Calculated properties

Task: estimate the harmonic transition-state theory on rev-vdW-DF2 result for the bond scission of adsorbed CHC(CF3)O that gives CC(CF3)O* and H* on iridium (100) (remark: this method missed its lab check on barriers).
Answer: log10 of the forward rate constant in s⁻¹ at 200 °C 4.6, log10 of the forward rate constant in s⁻¹ at 300 °C 6.1, log10 of the forward rate constant in s⁻¹ at 400 °C 7.2 and log10 of the backward rate constant in site⁻¹ s⁻¹ at 300 °C and unit coverages 6.6

Task: estimate the binary-encounter-Bethe (BEB) theory on G0W0 levels//ωB97X-D3(BJ) result for gaseous Te(OH)(OEt) (name: ethoxo(hydroxo)tellurium) (remark: not checked against measurements).
Answer: total electron-impact ionization cross section at 10 eV 0.492 Å², total electron-impact ionization cross section at 12 eV 1.19 Å², total electron-impact ionization cross section at 15 eV 2.76 Å², total electron-impact ionization cross section at 20 eV 5.89 Å², total electron-impact ionization cross section at 30 eV 10.4 Å² and total electron-impact ionization cross section at 50 eV 14.0 Å²

Task: estimate the ωB97X-D3(BJ) result for the gas-phase protolysis Ta(N(CH3)2)5 + HI → Ta(N(CH3)2)4I + HN(CH3)2.
Answer: reaction entropy ΔSr (298 K, 1 bar) 51.9 J/(mol K) and zero-point energy correction to the reaction enthalpy 13.2 kJ mol⁻¹

Task: estimate the r2SCAN ΔSCF on r2SCAN+rVV10 geometries result for an O atom (in C3H9O5Si; bonded to 2 O) of the adsorbed product of the step O-SiMe(OMe)2* + O3 → O-Si(OMe)2(OOOMe)* (earlier: SiMe(OMe)3 binds at O-H and loses OMe as MeOH) on α-cristobalite SiO2(101) slab with single (Q3) silanols at a coverage of 4.9 nm⁻² (surface coverage 0.61 nm⁻²) (remark: its lab check passed, but had no case like this; the product may have lower forms; less sure, as electrons probably drifted into a level that the hole pulls down).
Answer: O 1s binding energy (referenced to the vacuum level of the adsorbate-free surface, calibrated to one measured line) 540.73 eV, O 1s CLS relative to the substrate component 2.76 eV and O 1s final-state shift vs. the substrate line -0.49 eV